## amorphous In-Ga oxide (In:Ga = 1:5), In atom (with a share of the trapped electrons; neighbours O at 2.13, 2.20, 2.29 and 2.32 Å; nearest metal Ga at 2.86 Å; 1.69 Å from the defect) at an O vacancy (charge 0; the missing O was bonded to 1 In and 2 Ga; nearest metals Ga at 1.4 Å, In at 1.7 Å, Ga at 2.6 Å, Ga at 3.5 Å and Ga at 3.5 Å)
LAK ΔSCF on r²SCAN geometries results
remark: not checked against measurements; a learned potential made the glass; includes a lasting rearrangement of the glass
In 3d core-level shift (CLS) from the mean In binding energy in the pristine film: -0.66 eV